Task: estimate the r2SCAN+rVV10 result for a (010)-oriented surface of SiSe (space group Cmc21).
Answer: specific surface energy 0.1 J/m²

Q: What does PBEsol give for a (311)-oriented surface of Heusler CeAu2In (remark: perhaps lowered by a distortion)?
A: The specific surface energy is 1.2 J/m².

Task: estimate the r2SCAN+rVV10 result for the (211) surface of B2 ScAl (space group Pm-3m).
Answer: specific surface energy 1.7 J/m²

Task: estimate the r2SCAN result for a (021)-oriented surface of LuPdGa2 (space group Cmcm).
Answer: specific surface energy 1.5 J/m²